Computed values

Hf at the Si site near the interface of orthorhombic Hf₀.₅Zr₀.₅O₂(100) on a-SiO₂ (1.2 Å into the amorphous SiO2 from interface 2, at a site bonded to 4 O) was studied in HSE06 (remark: one site in one model; shallow levels aren't counted; its rebonding leaves an atom further out short of a bond), where its preferred charge state with E_F at the top of the valence band of orthorhombic Hf₀.₅Zr₀.₅O₂ equals 2 e and its stable charge state (E_F at CBM of orthorhombic Hf₀.₅Zr₀.₅O₂) equals 0.00 e. Within TASK, hydrogen interstitial near the interface between orthorhombic Hf₀.₅Zr₀.₅O₂(100) and amorphous Al₂O₃ (2.1 Å into the amorphous Al2O3 from interface 2, bonded to 1 O at charge +1, bonded to 1 Al at charge -1) (remark: one site in one model; shallow levels aren't counted) is found to have a preferred charge state with E_F at the top of the valence band of orthorhombic Hf₀.₅Zr₀.₅O₂ of 1 e and a stable charge state (E_F at CBM of orthorhombic Hf₀.₅Zr₀.₅O₂) of -1 e.